1. trigonal Hf₃MoAl₂N₂ [#156]: MACE-MPA-0 (machine-learned potential) (remark: without LO-TO splitting) highest phonon wavenumber at q = 0 (without LO–TO splitting) 382 cm^-1
2. 2H-SnS₂, biaxially strained by +2% in the (0001) plane: optB86b-vdW average electron effective mass 0.40 m_e